Calculated properties

Task: estimate the PBEsol on HSE06 geometries result for a substitutional B impurity paired with a substitutional S impurity in diamond-cubic Ge in Fd3̄m, No. 227 (at the measured lattice, charge 0, spin 1/2, about Cs symmetry, nucleus: Ge with 4 Ge at 2.44 to 2.45 Å, 3.94 Å from the atom with the most spin, mean of 2 alike) (remark: the isotropic part lacks core polarization).
Answer: isotropic ⁷³Ge hyperfine coupling a -12.3 MHz and axial ⁷³Ge hyperfine coupling b (A∥ = a + 2b) -0.77 MHz